Relaxed structures from a DFT study of these cases:
- C on O's site with added H near the interface of amorphous HfO2 on amorphous In3GaZn2O8
- C on O's site near the interface of amorphous HfO2 on amorphous In3GaZn2O8

They can include metastable forms and reference structures, such as a clean host or a free molecule. Learned potentials proposed many of the starting structures, and made any amorphous part.

A periodic cell (CGa10HHf40In30O159Zn20, charge -1), relaxed in r2SCAN:
261
Lattice="11 0 0 0 11 0 0 0 26.6804" pbc="T T T"
O 7.93 0.964 0.006
O 4.336 5.723 0.317
In 1.706 9.306 0.299
O 4.984 10.969 0.538
O 3.451 8.271 0.734
Ga 0.88 4.089 0.767
O 10.508 5.406 0.875
In 9.653 1.842 0.959
Zn 4.982 1.852 1.031
O 0.342 7.868 1.155
O 6.979 5.324 1.413
Zn 6.896 7.47 1.484
O 7.499 9.637 1.458
O 8.846 7.339 1.616
In 9.67 9.388 1.83
O 0.538 2.666 1.977
O 1.912 5.096 1.984
In 4.714 9.537 2.05
O 0.811 10.254 2.009
In 3.639 6.441 2.109
Zn 7.255 0.408 2.197
O 3.534 2.185 2.347
In 8.861 5.269 2.303
In 1.811 1.036 2.421
Zn 5.935 4.086 2.394
Ga 0.728 6.492 2.383
O 9.307 0.414 2.5
O 6.334 2.218 2.524
O 9.082 3.206 2.733
O 5.331 7.629 2.761
O 2.124 7.357 3.275
O 3.162 10.498 3.262
O 4.644 5.027 3.449
O 5.846 10.68 3.493
O 10.52 5.886 3.639
Zn 3.301 3.629 3.684
Zn 4.53 1.029 3.847
Zn 7.735 2.381 3.929
O 10.296 9.095 3.924
In 1.569 9.22 3.855
In 10.948 3.516 3.974
O 7.874 5.627 4.214
O 0.811 1.399 4.397
In 10.028 0.194 4.564
In 9.22 7.362 4.631
In 5.764 6.577 4.651
O 7.267 8.086 4.826
O 8.028 0.668 4.911
O 1.803 3.942 4.945
O 3.986 2.325 5.107
In 6.657 9.942 5.298
O 7.045 3.031 5.62
O 9.747 3.772 5.623
O 3.854 6.888 5.729
Ga 7.986 4.622 5.823
O 1.753 8.943 5.898
In 2.139 2.013 6.189
In 2.548 5.389 6.292
O 6.198 5.378 6.293
O 4.771 9.601 6.321
Zn 5.218 3.312 6.461
O 9.81 7.86 6.534
Ga 3.374 8.415 6.627
O 10.414 10.947 6.556
In 7.656 1.405 6.949
Zn 0.139 9.18 6.966
H 1.971 10.744 7.11
O 7.422 10.335 7.183
O 5.58 1.501 7.36
O 3.664 4.064 7.421
Ga 4.467 0.033 7.49
O 8.644 5.314 7.477
O 0.915 5.691 7.458
C 2.604 0.424 7.688
In 10.479 4.103 7.651
O 0.835 2.531 7.863
Ga 9.051 7.057 7.942
O 9.071 2.379 8.055
Zn 6.458 5.849 8.113
In 10.525 0.781 8.43
O 2.978 8.077 8.456
O 7.457 7.531 8.743
O 6.296 3.937 8.833
O 0.392 9.736 8.867
Zn 1.323 6.736 9.035
In 7.052 9.669 9.078
Zn 2.165 1.873 9.254
O 10.299 7.03 9.306
O 5.019 10.472 9.284
Zn 5.544 1.511 9.447
In 4.279 4.398 9.443
In 2.445 9.913 9.486
O 7.349 1.195 9.708
O 5.314 6.296 9.698
In 8.029 3.345 9.76
O 10.017 4.278 9.804
O 8.983 9.974 9.839
O 3.97 2.411 9.885
O 2.65 5.657 10.158
Ga 10.412 8.799 10.278
O 10.473 1.207 10.451
In 3.789 7.365 10.543
O 1.237 7.976 10.72
O 2.288 0.482 10.824
Ga 9.74 5.91 10.818
In 6.949 7.032 10.978
O 1.659 3.015 11.138
O 6.441 9.04 11.054
In 8.596 0.556 11.238
O 7.956 5.236 11.18
O 9.074 7.641 11.383
O 3.498 9.173 11.415
In 10.637 3.043 11.569
Ga 5.08 10.132 11.612
O 8.539 2.679 11.781
Zn 0.722 0.366 11.87
In 3.51 1.957 11.935
O 4.022 4.072 12.095
In 2.04 4.852 12.051
O 10.762 9.683 12.098
O 5.386 0.891 12.171
O 10.865 5.264 12.172
O 5.241 6.805 12.431
In 1.302 8.313 12.79
Zn 8.093 4.202 12.917
O 7.969 10.66 12.985
In 9.077 8.794 13.134
O 10.79 1.494 13.152
Ga 4.979 5.141 13.194
O 2.232 6.48 13.422
O 2.611 1.019 13.6
O 5.137 9.851 13.625
O 6.403 4.151 13.752
O 1.21 3.896 13.924
O 10.642 7.548 13.934
Zn 5.772 8.011 13.923
O 7.634 7.702 14.069
Hf 6.343 0.403 14.191
O 9.25 4.631 14.403
Hf 0.064 5.631 14.377
Zn 3.339 10.382 14.362
Zn 9.782 0.723 14.709
Hf 1.174 2.048 14.684
O 2.236 8.773 14.667
O 4.331 5.325 14.956
O 5.219 1.944 15.051
O 8.065 0.42 15.371
Hf 3.098 6.961 15.36
O 0.471 10.932 15.38
Zn 8.31 6.717 15.528
O 4.862 7.982 15.649
O 10.418 2.416 15.685
Hf 5.831 3.916 15.722
O 1.516 5.829 15.938
O 5.822 10.752 16.13
O 2.46 2.405 16.219
O 7.503 2.813 16.34
O 10.025 5.977 16.262
O 3.094 10.748 16.307
Hf 9.267 3.898 16.409
O 6.975 5.45 16.358
Hf 1.351 9.742 16.673
Hf 4.342 1.237 16.817
O 7.645 7.94 17.034
Hf 5.807 8.926 17.165
Hf 7.798 0.935 17.304
O 4.69 3.411 17.309
O 2.491 7.84 17.293
O 10.796 8.303 17.383
O 0.115 4.101 17.611
O 9.488 10.692 17.649
Hf 0.634 6.432 17.693
Hf 1.999 3.325 17.91
O 8.622 4.645 18.21
O 5.949 1.281 18.284
O 9.216 2.066 18.285
Hf 7.085 6.024 18.328
Hf 9.031 8.818 18.327
O 5.301 7.381 18.396
O 4.501 9.891 18.505
O 7.225 10.037 18.489
O 1.283 10.671 18.477
O 3.364 1.898 18.66
O 2.184 5.172 18.741
O 0.889 2.129 19.125
Hf 10.476 0.559 19.244
O 5.975 4.828 19.328
Hf 3.596 8.144 19.339
Hf 5.248 3.006 19.422
Hf 10.041 3.669 19.442
O 10.672 5.862 19.517
O 8.349 7.189 19.483
O 1.472 7.708 19.729
O 10.006 9.491 19.997
Hf 5.907 10.691 20.015
Hf 2.507 0.67 20.073
O 6.826 2.444 20.502
O 3.623 6.59 20.647
O 4.526 1.029 20.701
O 9.83 1.936 20.731
O 8.712 4.5 20.735
Hf 1.526 5.772 20.653
O 2.728 9.696 20.707
O 5.105 9.032 20.887
O 0.649 0.175 21.008
O 0.489 3.987 21.045
O 4.285 3.681 21.115
Hf 9.296 6.344 21.146
Hf 0.711 9.07 21.186
O 7.344 10.653 21.366
O 2.313 1.912 21.709
O 0.103 6.979 21.885
Hf 7.508 3.463 22.005
Hf 0.335 2.134 22.098
O 8.041 7.619 22.087
Hf 4.411 5.487 22.192
O 6.424 5.179 22.372
O 2.272 5.639 22.535
Hf 4.17 2.142 22.636
Hf 3.935 9.103 22.572
Hf 8.221 9.537 22.662
O 1.981 8.556 22.804
O 10.235 9.403 22.797
O 4.211 0.013 23.087
O 8.861 5.357 23.096
O 4.857 7.336 23.233
O 6.208 2.343 23.264
O 8.912 2.6 23.297
O 4.054 4.05 23.6
O 0.605 0.674 23.736
O 0.468 3.24 23.819
Hf 7.25 6.59 23.788
Hf 1.366 6.872 23.835
O 7.271 8.656 24.245
O 8.624 10.923 24.265
O 3.264 1.846 24.546
Hf 9.771 4.178 24.54
Hf 7.532 1.706 24.717
Hf 10.524 10.238 24.702
O 3.811 9.151 24.801
O 10.93 5.91 24.889
O 6.151 0.191 24.968
O 5.761 5.776 24.993
O 2.822 6.293 25.037
Hf 4.127 0.081 25.227
O 0.603 8.488 25.244
Hf 1.22 1.846 25.309
O 8.094 3.507 25.523
O 8.386 6.309 25.493
Hf 3.887 4.287 25.578
Hf 4.503 7.366 25.612
Hf 7.306 9.859 26.075
O 10.833 0.542 26.228
O 10.652 3.108 26.209
O 9.304 9.135 26.197
O 2.352 0.222 26.314
O 5.339 3.137 26.334
O 2.2 3.492 26.289
Zn 6.801 4.711 26.29
Hf 10.024 7.109 26.341
O 6.066 8.273 26.546

A periodic cell (CGa10HHf40In30O159Zn20, charge +1), relaxed in r2SCAN:
261
Lattice="11 0 0 0 11 0 0 0 26.6804" pbc="T T T"
In 1.704 9.263 0.249
O 4.321 5.738 0.322
O 5.024 0.004 0.526
Ga 0.831 4.063 0.742
O 3.449 8.267 0.728
In 9.61 1.836 0.941
O 10.517 5.392 0.921
Zn 5 1.873 1.058
O 0.385 7.794 1.123
O 6.963 5.321 1.428
Zn 6.896 7.447 1.447
O 7.458 9.626 1.446
O 8.849 7.325 1.59
In 9.613 9.383 1.805
O 0.521 2.615 1.913
O 0.698 10.206 1.916
O 1.924 4.989 2.03
In 4.77 9.51 1.976
In 1.833 0.962 2.054
In 3.662 6.486 2.107
Zn 7.212 0.415 2.19
In 8.838 5.271 2.327
O 3.513 2.178 2.399
Zn 5.885 4.109 2.411
Ga 0.715 6.426 2.367
O 9.232 0.412 2.467
O 6.336 2.256 2.515
O 9.057 3.205 2.766
O 5.365 7.613 2.763
O 3.093 10.454 3.047
O 2.11 7.295 3.246
Zn 3.014 3.8 3.326
O 5.797 10.684 3.441
O 4.582 5.006 3.477
O 10.515 5.863 3.658
In 1.52 9.193 3.689
Zn 4.362 0.94 3.79
In 10.891 3.479 3.945
O 10.247 9.101 3.908
Zn 7.645 2.417 3.966
O 0.64 1.411 4.288
O 7.896 5.605 4.267
In 9.932 0.198 4.503
In 5.798 6.552 4.656
In 9.242 7.362 4.679
O 7.286 8.077 4.847
O 7.936 0.672 4.893
O 1.849 3.868 4.921
In 6.594 9.923 5.245
O 3.896 1.678 5.446
O 7.071 3.054 5.724
O 9.812 3.756 5.693
O 3.911 6.909 5.693
O 1.699 8.793 5.705
Ga 8.055 4.635 5.901
In 1.818 1.971 6.035
In 2.636 5.369 6.246
O 4.662 9.76 6.156
H 2.229 10.542 6.306
O 6.287 5.459 6.379
Ga 3.36 8.468 6.513
O 9.879 7.903 6.579
O 10.226 10.991 6.555
Zn 0.175 9.319 6.744
Zn 5.428 3.463 6.813
Ga 4.22 0.461 6.888
In 7.676 1.329 6.946
C 2.286 0.181 7.188
O 7.343 10.279 7.161
O 5.601 1.514 7.504
O 3.764 4.169 7.486
O 8.743 5.342 7.535
O 1.023 5.649 7.462
In 10.556 4.128 7.698
O 0.876 2.51 8.014
Ga 9.137 7.09 7.989
O 9.025 2.375 8.108
Zn 6.409 6.021 8.18
O 1.385 10.597 8.175
O 2.932 8.128 8.29
In 10.492 0.79 8.45
O 6.306 4.034 8.826
O 7.541 7.57 8.816
Zn 1.501 6.83 8.946
In 7.112 9.729 9.094
O 10.412 7.018 9.346
Zn 5.461 1.311 9.467
Zn 2.061 2.124 9.477
In 4.293 4.475 9.528
O 9.39 9.968 9.533
In 2.797 9.77 9.633
O 4.899 10.388 9.647
O 7.326 0.883 9.701
In 8.03 3.409 9.727
O 10.062 4.257 9.831
O 5.304 6.393 9.841
O 3.991 2.45 9.887
O 2.622 5.736 10.25
Ga 10.411 8.724 10.426
O 10.521 1.209 10.479
O 1.268 8.348 10.552
O 2.346 0.504 10.704
Ga 9.802 5.89 10.815
In 7.04 7.083 11.005
O 6.698 9.126 11.131
In 8.665 0.53 11.237
O 1.667 2.993 11.248
O 8.017 5.265 11.188
In 3.865 7.149 11.176
O 9.172 7.665 11.443
In 10.605 3.045 11.606
Ga 5.198 10.138 11.598
O 8.479 2.665 11.693
O 3.572 9.112 11.663
Zn 0.833 0.406 11.876
In 3.606 1.943 11.947
O 4.076 4.12 12.067
In 2.046 4.824 12.133
O 5.458 0.916 12.234
O 10.888 5.252 12.195
O 10.8 9.743 12.178
O 5.483 6.767 12.574
In 1.402 8.412 12.768
Zn 8.063 4.17 12.902
O 8.111 10.715 13.031
O 10.81 1.533 13.137
O 2.623 6.653 13.117
In 9.179 8.827 13.243
Ga 5.032 5.097 13.267
O 2.592 0.976 13.532
O 5.251 9.869 13.663
O 6.412 4.051 13.797
O 10.787 7.514 13.865
O 1.246 3.943 13.97
Zn 5.904 8.063 14.028
O 7.752 7.712 14.122
Hf 6.385 0.454 14.232
Zn 3.416 10.386 14.35
O 9.213 4.572 14.402
Hf 10.983 5.594 14.395
Zn 9.794 0.723 14.681
Hf 1.193 2.038 14.696
O 2.279 8.785 14.668
O 4.325 5.317 14.978
O 5.187 1.932 15.089
O 8.094 0.442 15.398
Hf 3.154 7.022 15.365
O 0.494 10.94 15.359
Zn 8.286 6.702 15.61
O 10.449 2.419 15.664
O 4.912 7.998 15.685
Hf 5.814 3.902 15.783
O 1.502 5.934 15.826
O 2.467 2.383 16.222
O 10.006 5.954 16.25
O 5.87 10.775 16.175
O 3.121 10.731 16.285
O 7.482 2.808 16.367
Hf 9.263 3.856 16.434
O 6.926 5.464 16.388
Hf 1.368 9.747 16.676
Hf 4.347 1.207 16.861
O 7.649 7.953 17.061
Hf 5.827 8.955 17.224
Hf 7.797 0.925 17.33
O 4.653 3.414 17.347
O 2.518 7.847 17.277
O 10.81 8.298 17.367
O 0.149 4.121 17.582
Hf 0.662 6.427 17.666
O 9.491 10.696 17.658
Hf 2.03 3.326 17.914
O 9.247 2.098 18.235
O 8.629 4.663 18.203
O 5.952 1.287 18.317
Hf 9.055 8.818 18.34
Hf 7.077 6.032 18.362
O 5.314 7.403 18.436
O 4.5 9.925 18.524
O 7.237 10.044 18.528
O 1.296 10.683 18.465
O 3.366 1.883 18.675
O 2.195 5.195 18.712
O 0.899 2.148 19.12
Hf 10.491 0.577 19.232
Hf 10.056 3.693 19.433
O 5.98 4.824 19.353
Hf 3.609 8.164 19.378
Hf 5.24 3.007 19.452
O 10.683 5.88 19.495
O 8.352 7.2 19.495
O 1.491 7.727 19.726
O 10.018 9.498 19.995
Hf 5.911 10.721 20.05
Hf 2.506 0.68 20.095
O 6.828 2.436 20.508
Hf 1.531 5.788 20.642
O 4.519 1.048 20.731
O 9.827 1.954 20.701
O 8.711 4.508 20.723
O 3.626 6.592 20.657
O 2.721 9.713 20.731
O 5.09 9.054 20.911
O 0.639 0.19 21.003
O 0.489 4.003 21.034
O 4.276 3.695 21.134
Hf 9.296 6.351 21.146
Hf 0.706 9.079 21.192
O 7.343 10.674 21.393
O 2.297 1.931 21.717
O 0.104 6.987 21.875
Hf 7.496 3.482 21.998
Hf 0.316 2.149 22.086
O 8.029 7.612 22.092
Hf 4.396 5.496 22.214
O 6.409 5.198 22.383
O 2.259 5.64 22.533
Hf 3.907 9.135 22.595
Hf 4.147 2.152 22.656
Hf 8.207 9.526 22.666
O 1.963 8.563 22.816
O 10.22 9.404 22.79
O 4.189 0.034 23.116
O 8.854 5.363 23.08
O 6.188 2.359 23.255
O 8.896 2.606 23.28
O 4.805 7.368 23.273
O 4.031 4.054 23.618
O 0.601 0.674 23.724
O 0.437 3.252 23.812
Hf 7.252 6.582 23.8
Hf 1.347 6.868 23.826
O 7.267 8.642 24.259
O 8.604 10.915 24.263
Hf 9.724 4.198 24.54
O 3.213 1.84 24.564
Hf 7.511 1.702 24.686
Hf 10.504 10.245 24.687
O 6.121 0.187 24.937
O 10.923 5.909 24.901
O 3.732 9.194 24.853
O 5.747 5.789 24.997
O 2.796 6.299 25.047
O 0.586 8.5 25.23
Hf 4.113 0.114 25.266
Hf 1.172 1.884 25.275
O 8.044 3.503 25.499
O 8.394 6.255 25.497
Hf 3.854 4.308 25.588
Hf 4.479 7.379 25.589
Hf 7.285 9.87 26.063
O 10.829 0.559 26.201
O 10.594 3.12 26.191
O 9.291 9.131 26.197
O 2.164 3.507 26.282
Zn 6.767 4.7 26.3
Hf 10.021 7.112 26.345
O 5.293 3.153 26.353
O 2.366 0.312 26.509
O 6.027 8.292 26.548
O 7.903 0.961 26.662

A periodic cell (CGa10HHf40In30O159Zn20, charge +1), relaxed in r2SCAN:
261
Lattice="11 0 0 0 11 0 0 0 26.6804" pbc="T T T"
In 1.69 9.218 0.228
O 4.352 5.704 0.337
O 5.033 10.984 0.499
Ga 0.839 4.123 0.743
O 3.432 8.234 0.717
In 9.613 1.875 0.931
O 10.422 5.379 0.865
Zn 5.081 1.879 0.978
O 0.332 7.82 1.137
O 7.02 5.305 1.435
Zn 6.87 7.396 1.411
O 7.419 9.656 1.435
O 8.807 7.362 1.591
In 9.589 9.418 1.736
In 1.923 0.966 1.858
O 0.579 2.6 1.9
O 1.85 5.155 1.936
In 4.785 9.48 1.936
O 0.694 10.251 1.857
In 3.599 6.44 2.114
Zn 7.19 0.43 2.163
O 3.57 2.188 2.235
O 9.197 0.451 2.445
O 6.438 2.294 2.417
Zn 5.9 4.135 2.406
In 8.893 5.293 2.369
Ga 0.704 6.525 2.446
O 5.337 7.603 2.729
O 9.171 3.239 2.85
O 3.102 10.487 3.009
O 2.111 7.419 3.292
O 4.652 5.08 3.489
O 5.774 10.666 3.456
In 1.452 9.307 3.648
Zn 4.332 0.917 3.703
Zn 3.402 3.547 3.652
O 10.445 6.064 3.685
Zn 7.647 2.474 3.925
In 0.139 3.324 3.923
O 10.177 9.167 3.853
O 0.677 1.195 4.323
O 7.905 5.718 4.323
In 9.823 0.176 4.464
In 9.092 7.527 4.618
O 1.919 4.039 4.729
In 5.741 6.646 4.65
O 7.885 0.728 4.931
O 4.409 2.357 4.894
O 7.121 8.25 4.921
In 6.395 10.098 5.351
O 7.304 3.259 5.674
O 10.093 3.652 5.672
Ga 8.505 4.644 5.734
O 3.764 7.034 5.708
O 1.554 9.242 5.743
In 1.406 0.709 6.229
In 2.671 5.276 6.19
O 4.147 10.197 6.252
O 6.178 5.793 6.472
Ga 3.131 8.569 6.491
O 10.39 10.997 6.549
O 9.732 7.877 6.557
Ga 4.141 2.096 6.663
C 3.415 0.273 6.906
In 7.697 1.466 6.921
Zn 5.947 3.963 6.982
Zn 0.067 9.117 7.023
O 7.163 10.434 7.231
O 3.866 3.911 7.328
O 8.882 5.223 7.449
O 5.782 1.979 7.511
O 1.162 5.417 7.565
In 10.692 3.901 7.741
H 3.371 0.091 7.986
O 0.92 2.053 7.955
Ga 9.074 6.963 7.967
O 9.103 2.336 8.13
Zn 6.126 6.412 8.202
O 2.807 8.136 8.25
In 10.295 0.577 8.634
O 7.543 7.601 8.824
O 0.525 9.773 8.838
O 6.362 4.314 8.946
Zn 1.491 6.698 8.997
In 7.016 9.731 9.153
Zn 5.375 1.225 9.296
O 10.416 7.014 9.262
Zn 1.995 2.048 9.52
In 4.352 4.425 9.606
O 7.253 1.152 9.743
In 2.608 9.63 9.71
O 9.067 10.037 9.723
O 4.891 10.349 9.67
O 3.948 2.402 9.845
In 8.013 3.37 9.761
O 10.085 4.222 9.833
O 5.207 6.533 9.886
O 2.672 5.589 10.241
Ga 10.494 8.79 10.252
O 10.428 1.214 10.58
O 2.289 0.429 10.658
O 1.364 7.992 10.701
Ga 9.83 5.907 10.792
In 7.023 7.067 11.04
O 8.045 5.28 11.203
O 6.66 9.103 11.202
In 8.514 0.58 11.297
O 1.637 2.913 11.269
In 3.742 7.133 11.254
O 9.207 7.674 11.332
Ga 5.152 10.108 11.626
In 10.565 3.039 11.685
O 3.527 9.127 11.703
O 8.454 2.704 11.772
Zn 0.79 0.395 11.899
In 3.605 1.885 11.934
O 4.088 4.053 12.065
In 2.039 4.75 12.144
O 10.847 9.679 12.062
O 10.896 5.24 12.191
O 5.443 0.88 12.267
O 5.427 6.727 12.585
In 1.34 8.334 12.819
Zn 8.04 4.233 12.926
In 9.153 8.794 13.118
O 8.102 10.686 13.082
O 10.782 1.497 13.186
O 2.6 6.571 13.167
Ga 5 5.061 13.289
O 2.562 0.931 13.506
O 5.228 9.833 13.691
O 6.399 4.046 13.82
O 10.716 7.492 13.887
O 1.22 3.895 13.97
O 7.748 7.65 14.043
Zn 5.901 8.028 14.027
Hf 6.358 0.42 14.265
Zn 3.385 10.341 14.338
O 9.226 4.541 14.413
Hf 10.979 5.574 14.405
Zn 9.765 0.685 14.715
Hf 1.173 1.989 14.717
O 2.256 8.733 14.686
O 4.303 5.272 15.004
O 5.178 1.916 15.108
O 8.065 0.432 15.433
Hf 3.152 6.983 15.392
O 0.478 10.904 15.365
Zn 8.286 6.709 15.585
O 10.443 2.389 15.697
O 4.912 7.958 15.691
Hf 5.811 3.883 15.803
O 1.489 5.903 15.839
O 2.458 2.36 16.229
O 5.833 10.748 16.184
O 9.994 5.941 16.257
O 3.099 10.71 16.273
O 7.475 2.799 16.393
Hf 9.259 3.842 16.446
O 6.931 5.455 16.381
Hf 1.357 9.719 16.686
Hf 4.324 1.183 16.867
O 7.648 7.949 17.041
Hf 5.819 8.934 17.224
O 2.516 7.822 17.292
Hf 7.789 0.922 17.356
O 4.63 3.404 17.357
O 10.803 8.281 17.373
O 0.142 4.111 17.593
Hf 0.644 6.406 17.676
O 9.485 10.688 17.667
Hf 2.027 3.314 17.918
O 8.625 4.651 18.212
O 5.937 1.271 18.321
O 9.241 2.088 18.251
Hf 9.046 8.809 18.339
Hf 7.075 6.02 18.355
O 5.309 7.39 18.44
O 4.483 9.913 18.521
O 7.226 10.027 18.527
O 1.29 10.667 18.469
O 3.355 1.864 18.677
O 2.186 5.183 18.719
O 0.894 2.135 19.124
Hf 10.487 0.566 19.237
O 5.975 4.812 19.34
Hf 5.231 2.997 19.45
Hf 10.052 3.684 19.443
Hf 3.595 8.151 19.373
O 10.673 5.872 19.503
O 8.343 7.192 19.488
O 1.478 7.717 19.731
O 10.011 9.486 19.997
Hf 5.899 10.706 20.047
Hf 2.501 0.663 20.097
O 6.827 2.438 20.497
Hf 1.521 5.781 20.648
O 4.516 1.042 20.73
O 9.822 1.943 20.708
O 8.712 4.506 20.731
O 3.614 6.585 20.658
O 2.716 9.697 20.731
O 5.087 9.041 20.91
O 0.636 0.178 21.005
O 0.487 3.994 21.035
O 4.267 3.69 21.129
Hf 9.284 6.354 21.15
Hf 0.696 9.069 21.197
O 7.34 10.68 21.378
O 2.293 1.922 21.711
O 0.093 6.983 21.881
Hf 7.484 3.483 21.991
Hf 0.314 2.139 22.081
O 8.019 7.626 22.083
Hf 4.386 5.489 22.211
O 6.399 5.201 22.366
O 2.248 5.639 22.539
Hf 4.142 2.15 22.648
Hf 3.902 9.117 22.589
Hf 8.198 9.541 22.662
O 1.958 8.553 22.818
O 10.212 9.409 22.794
O 4.178 0.021 23.101
O 8.837 5.376 23.085
O 6.177 2.366 23.242
O 8.879 2.619 23.283
O 4.809 7.353 23.266
O 4.015 4.051 23.612
O 0.591 0.679 23.714
O 0.433 3.256 23.803
Hf 7.224 6.6 23.781
Hf 1.338 6.864 23.834
O 7.238 8.662 24.245
O 8.593 10.934 24.253
Hf 9.723 4.203 24.533
O 3.21 1.835 24.552
Hf 7.495 1.728 24.692
Hf 10.488 10.259 24.687
O 3.738 9.175 24.841
O 6.113 0.201 24.918
O 10.903 5.914 24.897
O 5.737 5.78 24.989
O 2.786 6.29 25.059
Hf 4.109 0.101 25.233
O 0.566 8.501 25.223
Hf 1.165 1.906 25.256
O 8.072 3.513 25.519
O 8.35 6.295 25.485
Hf 3.872 4.287 25.589
Hf 4.469 7.358 25.594
Hf 7.259 9.884 26.05
O 10.823 0.586 26.192
O 5.358 3.123 26.247
O 10.62 3.136 26.191
O 9.27 9.152 26.189
O 2.175 3.497 26.29
Zn 6.794 4.726 26.293
Hf 9.986 7.093 26.356
O 2.363 0.275 26.459
O 6.014 8.289 26.545
O 7.903 0.973 26.649
